Computed values

- In2Al3P5 [C2], (100) surface, 17.8 Å film: PBEsol surface energy per unit area 1.12 J/m²
- ordered AlP0.5Sb0.5 [Pmn21]: PBEsol+D3(BJ) mean atomic volume 23.7 Å³/atom
- In2AlAs3 [Imm2], (010) surface, 6.3 Å film: r²SCAN electron affinity 4.40 eV
- rhombohedral KNbO3 [R3m], Mg substituting for Nb, 14.3% Mg: OFR2 (remark: doubtful: the moment doesn't fit the electron count, so bands are partly filled on this k-mesh) net μ_spin per cell 1.763 μB, highest spin moment of any atom 0.098 μB